DFT results

## tetragonal Y3Au2In (P4/mmm)
r²SCAN results
shear modulus: 33.6 GPa
Young's modulus: 88.7 GPa
Poisson ratio: 0.32
density: 8.86 g/cm³
hydrostatic bulk modulus: 81.1 GPa
universal anisotropy index: 0.31

## hexagonal CePd2Ga3 (P6/mmm)
r²SCAN results
electrons per atom (filled shells, Ce 5d): 2.1
band centre from the Fermi level (filled shells, Ce 5d): -2.41 eV
electrons per atom (filled shells, Ce 4f): 1.1
band centre from the Fermi level (filled shells, Ce 4f): -0.39 eV
electrons per atom (filled shells, Pd 4d): 9.2
band centre from the Fermi level (filled shells, Pd 4d): -3.50 eV

## rhombohedral Ti5Sn2C3 (R-3m)
r²SCAN results
band centre from the Fermi level (filled shells, C 2p): -3.65 eV

## orthorhombic ordered CaPt3As0.5P0.5 (Pmmn)
r²SCAN results
quadrupole coupling size (As): 28.7 MHz
highest NQR line (As): 15.4 MHz
field gradient Vzz (P): -0.80 ×10²¹ V/m²
field gradient's asymmetry (P): 0.78

## orthorhombic CaRh2B2 (Fddd)
r²SCAN results
permittivity at 633 nm (ε1): 10
permittivity at 633 nm (ε2): 18

## monoclinic Cs7Au4F (C2/m)
r²SCAN results
electrons outside the atoms per formula unit: 0.13

## orthorhombic H4N2SO2 (Fdd2)
r²SCAN+rVV10 results
gap slope with pressure: 106 meV/GPa
computed gap slope with log volume: -2.27 eV
computed least direct gap slope with log volume: -2.31 eV
hydrostatic bulk modulus: 21.5 GPa

## orthorhombic Ho3FeB7 (Cmcm)
r²SCAN results
electrons per atom (filled shells, Ho 5d): 2.1
band centre from the Fermi level (filled shells, Ho 5d): -3.41 eV
electrons per atom (filled shells, Fe 3d): 6.7
band centre from the Fermi level (filled shells, Fe 3d): -2.17 eV
electrons per atom (filled shells, B 2p): 2.5
band centre from the Fermi level (filled shells, B 2p): -4.01 eV

## monoclinic TlMnF4 (C2/c)
HSE06 results
computed least direct gap: 3.60 eV
computed band gap with spin-orbit coupling: 3.56 eV

## Mg2HfZr4 (Cmmm)
r²SCAN results
width of hyperbolic range: 0.00 eV
mean interband ε2 from 800 to 2500 nm: 56

## orthorhombic Ca3CoN3 (Cmcm)
r²SCAN results
computed band gap: 0.23 eV

## orthorhombic NdEuCuS3 (Pnma)
HSE06 results
remark: 4f levels left out
computed band gap: 1.20 eV

## trigonal Pd3P2Se6S2 (P-3m1)
r²SCAN+rVV10 results
electron density of states mass: 0.82 m_e
effective density of conduction states at 300 K: 1.9e+19 per cm³
distance to the next conduction band: 0.80 eV
hole mass: 1.9 m_e
hole density of states mass: 3.6 m_e
effective density of valence states at 300 K: 1.7e+20 per cm³

## monoclinic Ag2Zn(CO3)2 (C2/m)
r²SCAN results
hole mass (along b): 1.2 m_e
hole mass (at 6° from a): 2.6 m_e
hole mass (at 6° from the normal to the ab plane): 21 m_e

## orthorhombic WMnB (Pnma)
r²SCAN results
field gradient Vzz (B): 0.29 ×10²¹ V/m²
field gradient's asymmetry (B): 0.10
quadrupole coupling size (B): 0.281 MHz
highest NQR line (B): 0.141 MHz

## orthorhombic Ba2CaCl6 (Immm)
r²SCAN + SOC results
r2SCAN gap with the coupling: 5.71 eV